Calculated properties

At the evGW@r2SCAN level, CdSnZn2Te4 [I-4] (+1.5% uniaxial strain along [001]) shows a calculated smallest direct gap of 2.023 eV.
At the PET-MAD-S 1.6 (machine-learned potential) level, ZnZr3C [Pm-3m, no. 221] shows a shear modulus (Hill average) of 90.03 GPa, a Young's modulus (Hill average) of 222.8 GPa, an elastic constant C11 of 295.9 GPa, an elastic constant C12 of 64.17 GPa, an elastic constant C44 of 75.98 GPa and a Poisson's ratio (Hill average) of 0.237.